DFT results

Within r2SCAN+rVV10, Rb2Li3Br5 (C2/m) is found to have an average Bader charge of Rb of 0.84 e, an average Bader charge of Li of 0.90 e and an average Bader charge of Br of -0.88 e.